Zr-site Ca in WC-type TeZr (25% Ca) was studied in v2-sregTM, where its DOS within ~0.4 eV of EF equals 0.711 states/eV per atom.
Within BEEF-vdW, Ta-site Pb in tantalum niobium boride (Ta2NbB6) (P-31m) (1 in 6) is found to have a DOS within ~0.4 eV of EF of 0.349 states/eV per atom.
Ga-site Zn in Y2Ir3Ga intermetallic (R-3m) (1 in 4) was studied in r²SCAN, where its DOS within ~0.4 eV of EF equals 0.607 states/eV per atom.
yttrium cobalt silicide (Y5Co2Si) (Fmmm) was studied in HISS, where its DOS within ~0.4 eV of EF equals 0.560 states/eV per atom.
Within r2SCAN+SOC, a neutral Al vacancy (site 6 of 6) in RuNiCu4Al6 (P4mm) (48-atom cell) is found to have a DOS within ~0.4 eV of EF of 0.282 states/eV per atom.
Within r²SCAN, Ru-site Bi (site 1 of 2) in 9R-BaO3Ru (1 in 6) is found to have a DOS within ~0.4 eV of EF of 0.556 states/eV per atom.
Within PBEsol, zirconium selenide (Zr3Se2) (I4/mmm) is found to have a DOS within ~0.4 eV of EF of 0.586 states/eV per atom.
A neutral Cu monovacancy (next to 3 Ag and 9 Cu) in Ag4Cu3 intermetallic (R-3m) (28-atom cell) was studied in r²SCAN, where its DOS within ~0.4 eV of EF equals 0.272 states/eV per atom.
cobalt aluminum germanide (CoAl6Ge2) (P31m) was studied in HSE06, where its DOS within ~0.4 eV of EF equals 0.217 states/eV per atom.
Within vdW-DF3-opt2, TaMoCo5Al (Amm2) is found to have a DOS within ~0.4 eV of EF of 0.856 states/eV per atom.
Within BEEF-vdW, Al-site Ga in SrNiAl2 intermetallic (R-3m) (1 in 16) is found to have a DOS within ~0.4 eV of EF of 0.684 states/eV per atom.
Pd-site Cd in L12 Pd3Ti (Pm-3m) (1 in 24) was studied in LDA, where its DOS within ~0.4 eV of EF equals 1.192 states/eV per atom.